Simulation summary

| Crystal | Symmetry | Theory | Result |
|---|---|---|---|
| CrMnOsAl | F-43m, no. 216 | r2SCAN meta-GGA | magnetic moment 0.01 μB per atom |
| MgFe2Mo2O8Cl2 | C2/m, no. 12 | r2SCAN+U | density 3.48 g/cm³; energy above competing phases 15 meV/atom |
| SrPdSn3 | I4mm, no. 107 | DFT (PBE) | magnetic moment 0.00 μB per atom |
| V7As | Im-3m, no. 229 | DFT (PBEsol) | computed band gap 0.00 eV |
| Cu3I2Cl | Cc | HSE06+D3 | magnetic moment 0.00 μB per atom |
| KNaBe2F6 | C2/c | r2SCAN meta-GGA | shear modulus 24.5 GPa; Young's modulus 62 GPa |
| CsFeZrSe3 | Cmcm, no. 63 | r2SCAN+rVV10 | largest atomic moment 2.99 μB; magnetisation 0.22 T; size of the spin polarisation at Fermi level 100 %; lead of parallel spins over the best other order 25.3 meV per magnetic atom |
| FrNiO | Cmcm, no. 63 | r2SCAN meta-GGA | density 6.28 g/cm³; energy above competing phases 41 meV/atom |